DFT results

formula, symmetry, case, functional, result
Y₃BiO₄Se₂, Amm2, -, r2SCAN meta-GGA, distance from yttrium to the furthest atom in its first coordination sphere 2.252 Å
Y₂Sc₃N₅, C2/m, (001) in-plane biaxial strain of -1.5%, DFT (PBEsol), distance from yttrium to the furthest atom in its first coordination sphere 2.401 Å; out-of-plane strain normal to (001) 0.799 %